With GGA-PBEsol, we obtain for a (10-10)-oriented Ti2HfCN2 surface [P-3m1, trigonal] (5.4 Å thick film) a work function of 4.0 eV.
With r²SCAN, we obtain for InGaAlAs3 [Pm] a lattice constant a of 7.126 Å, a lattice constant b of 4.112 Å, a lattice constant c of 10.07 Å, a density of 4.911 g/cm³, a mean distance to the nearest neighbour of 2.483 Å and a β of the conventional cell of 90.04 °.